According to Stillinger-Weber (force field), rhombohedral HgS3TeZn3 in R3m (ε_[1-100] = +1.6%, uniaxial) has a strain-induced change in total energy of 1.453 meV per atom and a uniaxial stress (tension positive) of 1.304 GPa.

At the PBEsol+D3(BJ) level, trigonal GaIn2P3 in P3m1 ((0001)-plane biaxial strain: -0.75%) shows a strain-induced change in total energy of 1.425 meV per atom and an average in-plane stress (tensile positive) of -1.187 GPa.

According to DFT (PBEsol), spinel ZnGa2O4 in Fd-3m (-1.5% uniaxial strain along [110]) has a strain-induced change in total energy of 1.676 meV per atom and a uniaxial stress (tension positive) of -3.448 GPa.

According to vdW-DF, tetragonal Al2GaInN4 in P-42m (+2% (001) biaxial strain, out-of-plane dimension fixed) has a strain-induced change in total energy of 9.628 meV per atom and an average in-plane stress (tensile positive) of 5.859 GPa.